Calculated properties

With r²SCAN, we obtain for the Y_Hf–Li_i pair in monoclinic HfO2 (space group No. 14) (in its lowest form at each charge) (remark: not checked against measurements) a lowest principal value of the force dipole tensor at defect charge q = 0 (positive when it dilates the crystal) of 7.3 eV, a second-largest principal component of the elastic dipole tensor for charge state 0 (positive if the defect expands the lattice) of 10.3 eV and a largest principal value of the elastic dipole tensor in charge state 0 (positive for lattice expansion) of 18.7 eV.
Calculations on the aqueous cleavage of the Si-O bond of Si-OH at a bridgehead of the cage Si(OSiH2O)3SiH (a cluster model of SiO2) by water (3 further explicit waters, in pure water, associative path) with PBE0-D3(BJ)/SMD//B3LYP-D4 (remark: this method missed its lab check; the change with temperature is unreliable) yield a log10(k_Eyring/s⁻¹) per bond at 80 °C in pure water of -0.9 and a log10(k_Eyring/s⁻¹) per bond at 160 °C in pure water of -0.2.
With LC-ωPBE-D3(BJ)/SMD//B3LYP-D4, we obtain for the wet-etch step in which aqueous F⁻ breaks the Si-O bond of the SiO2 cluster model Si(OSiH3)F2-OSiH3 (1 further explicit water, etchant at 1 mol/L, associative path) (remark: this method missed its lab check; in ωB97M-V/SMD it lies below a neighboring minimum, so is no barrier from that side; with so few waters the separated reactants lie too high, so the etchant seems too reactive) a ΔG_TS2 relative to the free reactants (Si-O bond forming, T = 25 °C) of -14.4 kJ/mol.
With LAK on r2SCAN geometries, we obtain for 2H-CdS (P6₃mc) with Cl substituting for 1.39% of the S, 2.8×10²⁰ cm⁻³ (periodic array of neutral dopants, at the undoped r2SCAN+rVV10 lattice, no spin-orbit coupling) (remark: the same calculation in HSE06 missed its lab check) a Burstein–Moss shift of the undoped host at the same electron concentration in the rigid-band approximation of 0.715 eV, an optical effective mass m*_opt from rigidly filling the undoped host's conduction band with as many electrons of 0.317 m_0 and an unscreened plasma energy of the undoped host in the rigid-band approximation at the same electron concentration of 1.10 eV.
Calculations on a surface Ni atom (bonded to 5 Si, and to 2 C of the adsorbate; 0.1 Å above the adsorbate-free surface's top heavy atom) beside reacted Pt(MeCp)Me3 (split into C2H6Pt (on Ni and Si), C6H7 (on Ni and Si) and CH3 (on Si)) on clean (010)-oriented NiSi surface (Pnma convention, b shorter than a and c) (coverage 0.89 per nm²) with r2SCAN+rVV10 (remark: the thin slab distorts; the surface is metastable, as it has a lower form; other products may be lower) yield a shortest Ni–Si bond of 2.30 angstrom, a longest Ni-Si bond distance of 2.61 angstrom, a d_min(Ni_surf–C_ads) of 2.23 angstrom and a d_max(Ni–C) to the adsorbate of 2.24 angstrom.
With transition-state theory on RPBE//r2SCAN+rVV10, we obtain for the reaction O-Fe(acac)2* + H2O → O-Fe(OH)(acac)* + Hacac (co-reactant's ligand exchange; following O-H* + Fe(acac)3 → O-Fe(acac)2* + Hacac; the grafted Fe is bonded to one O of the surface) on α-cristobalite SiO2(101) terminated by 4.9 non-geminal single silanol groups per nm² (1.63 nm² cell) (remark: r2SCAN+rVV10 missed its lab check on barriers; a higher saddle may lie on the way; a lower path may exist) a log10 k (s⁻¹) for barrier crossing from the adsorbed state, 300 °C of 8.4 and a log10 k (s⁻¹) for barrier crossing from the adsorbed state, 400 °C of 9.0.
With r²SCAN, we obtain for the C_Si–Si_C pair in 4H-SiC (space group No. 186) (4H polytype, charge +1, Cs symmetry, atom: the defect's C, with 3 C and 1 Si as neighbours) an ω_E (stiffest axis, all other atoms clamped) of 877 cm-1, a middle principal Einstein frequency of the atom with the rest of the lattice held fixed of 644 cm-1 and an Einstein-oscillator wavenumber ν̃_E for one atom vibrating along its axis of smallest force constant in an otherwise rigid lattice of 585 cm-1.
Calculations on O-substituted SiGe (F-43m, Ge-site dopant fraction 6.25%, dopant concentration 1.5×10²¹ cm⁻³) (ordered alloy, periodic array of neutral dopants, at the undoped r2SCAN lattice, site symmetry mm2, no spin-orbit coupling) with TASK on r2SCAN geometries (remark: not checked against measurements; the host is distorted throughout the cell; its carriers are neither clearly free nor bound) yield a position of the L conduction-band minimum relative to E_c before doping of 0.541 eV.
Calculations on the gas-phase oxidative-addition pathway from Mo(C6H6)(CO)2 + HCl to MoH(C6H6)Cl(CO)2 with transition-state theory with Eckart tunneling on PBE0-D3(BJ)//ωB97X-D3(BJ) (remark: the same calculation in ωB97M-V missed its lab check on rates; in ωB97M-V at 300 °C it's limited by collisions, so only an upper bound; part of the path wasn't followed, so the barrier may be higher; overstated, as the saddle lies below the reactants; may be far slower at low pressure) yield a decadic logarithm of the reaction rate constant in cm³ per molecule per second at 100 °C in the high-pressure limit of -9.4, a decadic logarithm of the reaction rate constant in cm³ per molecule per second at 200 °C in the high-pressure limit of -9.4, a decadic logarithm of the reaction rate constant in cm³ per molecule per second at 300 °C in the high-pressure limit of -9.3 and a decadic logarithm of the reaction rate constant in cm³ per molecule per second at 400 °C in the high-pressure limit of -9.3.
Calculations on gaseous PN (name: phosphorus mononitride) with binary-encounter-Bethe (BEB) theory on G0W0 levels//ωB97X-D3(BJ) (remark: not checked against measurements) yield a Maxwellian electron-impact ionization rate coefficient at T_e = 2 eV of 8.3e-17 m³/s, a Maxwellian electron-impact ionization rate coefficient at T_e = 3 eV of 8.6e-16 m³/s, a Maxwellian electron-impact ionization rate coefficient at T_e = 5 eV of 6.3e-15 m³/s and a Maxwellian electron-impact ionization rate coefficient at T_e = 10 eV of 3.5e-14 m³/s.
With PBE0-D3(BJ)//ωB97X-D3(BJ), we obtain for gaseous MoF5(NiPr2) (name: (diisopropylamido)pentafluoromolybdenum) (remark: not checked against measurements; the ion is at best metastable) an adiabatic ionization energy of 8.93 eV.
With r²SCAN, we obtain for an Rh atom dissolved interstitially in amorphous SiBCN with 8% H content (mean over cells' lowest sites) (remark: not checked against measurements; the glass is a bond-switching model; the guest binds to a flaw of the glass in some cells; charge or spin leaves the guest in some cells; an electronic state is unsure) a (-/+) level relative to the valence band maximum of 1.31 eV.
Calculations on the Bi_Si–C_Si pair in diamond cubic Si (space group No. 227) (charge 0, spin 1/2, about C3v symmetry, nucleus: Bi with 1 C at 2.60 Å and 3 Si at 2.65 Å, part of the defect, 2.6 Å from the atom with the most spin) with r2SCAN on HSE06 geometries yield an atomic spin population (Voronoi partitioning) of 0.064 electrons.
With PBEsol on r2SCAN+rVV10 geometries, we obtain for an antipolar Pbca Hf0.5Zr0.5O2 (001) slab in vacuum (6 cation layers) (indexed on a 10.0 × 5.2 × 5.1 Å cell, Hf and Zr in alternate planes, bare, doped with 1 La for Hf and 1 interstitial H per 53 Å² cell, dopants in the second cation layer) (remark: the same calculation in r2SCAN+rVV10 missed its lab check; includes a rearrangement of a face with the dopants in the middle) a segregation energy E_seg relative to the centre of the film (negative if favourable) of -1.046 eV per La.
Calculations on the reaction Al(Me2amd)* + 2 F* → Al vacancy + AlF2(Me2amd)(g) (Me2amd = N,N'-dimethylacetamidinate) at a top Al atom (originally bonded to 6 F) on six-coordinate site of α-AlF3(01-12) (1.92 nm² cell) with ωB97M-V//r2SCAN+rVV10 (remark: not checked against measurements) yield an E_des of the etch product of 6.13 eV.
Calculations on N interstitial at a prismatic ⟨a⟩ edge dislocation in Ti (space group No. 194) (Burgers vector 1/3⟨11-20⟩, line along [0001], glide plane (1-100), one defect per 9.2 Å of line) with PBEsol yield a d_NN(N) in the bulk of 2.04 angstrom and a Löwdin charge of N in the bulk of -0.76 e.
Calculations on the aqueous-phase oxidation by the ClO⁻ anion of the Si-Si bond in Si(OH)2-Si on a silicon (100) surface modeled by an edge of a ten-atom silicon cage with H termination (3 further explicit waters, etchant at 1 mol/L, an alternative to the lowest path found, multistep oxidation) with LC-ωPBE-D3(BJ)/SMD//B3LYP-D4 (remark: this method missed its lab check; only the oxidant's O transfer was searched, and its Cl transfer may be much faster) yield a free energy of activation ΔG_act (25 °C, max. rise from reactants or any prior minimum) of 62.0 kJ/mol.
Calculations on Li migration by the vacancy mechanism in RhSi (space group Pnma) (on Si's site, paired with a vacancy of Si, axes b < a < c, rich limits set by the pure elements or spontaneous vacancies, ignoring other compounds) with RPBE on r2SCAN geometries (remark: the same calculation in r2SCAN missed its lab check; diffusion in real samples may be far faster) yield a Rh-rich activation energy for diffusion via equilibrium vacancies of 1.72 eV and a Si-rich activation energy for diffusion via equilibrium vacancies of 3.30 eV.
With HSE06 on r2SCAN geometries, we obtain for Ni substituting for Ga at the Ga-core 60° perfect dislocation in GaAs (space group No. 216) (Burgers vector 1/2⟨110⟩, line along ⟨110⟩, glide plane (111), core structure: glide set, with a 5/7 ring and a single period, one defect per 16.0 Å of line) (remark: not checked against measurements) a most stable charge state at the dislocation core with the Fermi level at mid-gap of -1 e, a most stable charge state in the bulk with the Fermi level at mid-gap of -1 e, a charge transition level ε(0/-1) in the bulk, relative to the VBM of 0.11 eV and a charge transition level ε(-1/-2) in the bulk, relative to the VBM of 1.26 eV.
With PBEsol, we obtain for Ga on Pt's site at the 1/2⟨110⟩ 60° dislocation in Pt (space group Fm-3m) (Burgers vector 1/2⟨110⟩, line along ⟨110⟩, glide plane (111), one defect per 8.3 Å of line) a d_NN(Ga) in the bulk of 2.73 angstrom and a Löwdin charge of Ga in the bulk of -0.70 e.
Calculations on dissociative electron attachment to gas-phase WF5(SH) yielding WF4(SH)⁻ + F with CCSD(T)//ωB97X-D3(BJ) (remark: not checked against measurements; a large triples correction; a ground state's spin is unsure) yield a thermochemical onset at 0 K of 2.11 eV.
With harmonic transition-state theory on optB88-vdW//rev-vdW-DF2, we obtain for the conversion of adsorbed N2H4 to 2 NH2 adsorbates on acac/Ir(111) at a surface ligand density of 3.1 nm⁻² (1.61 nm² cell, acac: acetylacetonate) (remark: the same calculation in rev-vdW-DF2 missed its lab check on clean surfaces' barriers; the layer rearranges into a higher form than its reference, and a lower one may exist; the layer has a lower arrangement that the search missed; the search may have missed a lower arrangement of the layer) a log10 k_fwd (s⁻¹) at 200 °C of 8.0, a log10 k_fwd (s⁻¹) at 300 °C of 8.9 and a log10 k_fwd (s⁻¹) at 400 °C of 9.7.
With HSE06, we obtain for the point defect Ir_Sn in cassiterite (SnO2) (net spin 2 μB at charge +1 and 1 μB at charge 0) (remark: such energies were too low in their lab check) a classical (Franck-Condon) emission energy for radiative electron capture at charge +1 of 0.45 eV, a vertical excitation energy from the defect level to the CBM, initial charge state 0 of 1.81 eV, a vertical emission energy for radiative capture of a hole by the defect in charge state 0 of 1.05 eV and a vertical optical ionization energy, hole to the valence band, initial charge state +1 of 2.41 eV.
Calculations on a C atom (bonded to 1 C at 1.52 Å and 3 Si at 1.97 to 1.98 Å; 1.6 Å from the defect's centre; 5.9 Å into the 4H-SiC from the interface at the C face (000-1) of 4H-SiC) at a Si vacancy (charge +2; 6.4 Å into the 4H-SiC from the interface at the C face (000-1) of 4H-SiC) in a stack of 4H-SiC with SiO2 films on its polar faces with HSE06 ΔSCF (remark: atoms' shifts narrowly missed their lab check; one small model of the interface; atoms move off their sites) yield a C 1s CLS vs. the mean BE inside defect-free 4H-SiC of 1.86 eV.
Calculations on a free-standing 1.91 nm diameter [110] nanowire of CoAl (space group Pm-3m) (102 atoms per repeat, as Al51Co51, 300 K, current along the wire) with PBEsol (remark: not checked against measurements; the k-mesh may miscount a channel) yield a ballistic conductance G with a rigid -0.2 eV shift of the Fermi level of 13.5 G₀, a ballistic conductance G with a rigid -0.1 eV shift of the Fermi level of 12.7 G₀, a ballistic conductance G with a rigid +0.1 eV shift of the Fermi level of 13.1 G₀ and a ballistic conductance G with a rigid +0.2 eV shift of the Fermi level of 13.4 G₀.
With DD-PBE0 on HSE06 geometries, we obtain for the La_Zr–W_Hf pair in HfZrO4 (space group No. 7) (polar orthorhombic phase, Hf and Zr in alternate (001) planes, charge -1, spin 1, about C1 symmetry, nucleus: Hf with 7 O at 2.05 to 2.24 Å, 3.5 Å from the atom with the most spin) an atomic spin population (Voronoi partitioning) of 0.003 electrons.
Calculations on F on Se's site in zinc-blende ZnSe (space group F-43m) (charge +1, F relaxed off the site, no free-carrier scattering, 1e20 defects/cm³) with r2SCAN + T-matrix and Boltzmann transport (remark: this method missed its lab check on dopants that give free carriers; the defect's scattering is probably a little low; rough, as a distortion around the defect is nearly unstable) yield a decrease in the lattice contribution to the thermal conductivity at 300 K of 52 % and a Δ(1/κ) at 300 K of 60 m K/kW.
Calculations on Ag on Al's site in GaAlSb2 (space group P-4m2) (an ordered alloy, in the growth that favours it most, with chemical potentials relative to the elements of 0 eV for Ag and -0.48 eV for Al) with r2SCAN+rVV10 with HSE06 band edges (remark: not checked against measurements) yield an energy of formation for net charge -1 with the electron chemical potential at the VBM of 2.04 eV, an energy of formation for net charge -2 with the electron chemical potential at the VBM of 2.50 eV and a defect formation energy with E_F halfway between the VBM and CBM of 1.41 eV.
With HSE06, we obtain for the Mg_Al–Ti_Al pair in wurtzite AlN (space group No. 186) (charge -1, spin 1/2, about Cs symmetry, nucleus: N with 2 Al at 1.84 Å, 1 Ti at 1.90 Å and 1 Mg at 2.07 Å, 1.9 Å from the atom with the most spin) an a_iso(¹⁴N) of -3.61 MHz, a dipolar hyperfine coupling T of ¹⁴N (A∥ = A_iso + 2T) of -0.47 MHz, a ¹⁴N quadrupole coupling constant e²qQ/h of -0.80 MHz, an EFG asymmetry (V_xx − V_yy)/V_zz of 0.36, an atomic spin population (Voronoi partitioning) of -0.008 electrons and a s-orbital spin population in the atom's PAW sphere of -0.002 electrons.
With HSE06 on r2SCAN geometries, we obtain for an O atom (bonded to 1 In and 2 Ga; 3.26 Å from the defect) at an O vacancy with one H 2.9 Å away (charge -1; as H on metal; the missing O was bonded to 1 Ga and 3 Zn; the metals nearest to the vacant site are Zn at 1.7 Å, Ga at 1.7 Å, Zn at 1.7 Å, Zn at 2.6 Å and Zn at 2.9 Å) in amorphous In-Ga-Zn oxide (In:Ga:Zn = 1:3:6) (remark: such values missed their lab check; a learned potential made the glass; metals trap two of the electrons, and in HSE06 such forms are almost never as stable as charge +1) a ¹⁷O C_Q of 5.18 MHz.
Calculations on Sc at the Σ3(111)[1-10] coherent twin boundary in fcc Cu (1.51 solute atoms per nm²) with r²SCAN (remark: this method missed its lab check; the solute's site lies off the boundary plane) yield a lowest segregation energy E_seg,min with respect to the most stable solute site in bulk Cu (negative if bound) of 0.05 eV.
With r²SCAN, we obtain for the point defect Pd_Nb in trigonal LiNbO3 (remark: the spin is unsure) a m_loc(Pd), q = -4, PAW-sphere projection of 0.79 Bohr magnetons.